| Crystal | System | Method | Remark | Bader charge on Mo in the ground state [e] | Final-state partial charge on Mo from Bader analysis, including the charge of the core hole [e] |
|---|---|---|---|---|---|
| Mo(110), with half a layer of O in threefold hollows (2×1) | surface Mo atom (bonded to O and 10 Mo, and to C of the adsorbate; 1.0 Å below the adsorbate-free surface's top heavy atom) beside intact adsorbed W(CO)6, coverage 0.89 per nm² | r²SCAN on r²SCAN+rVV10 geometries | at best metastable, as a reacted form is lower | 0.64 | 0.17 |